First-principles data

SnTiBr6 in Fm-3m, cubic by DFT-LDA -> bulk modulus 32 GPa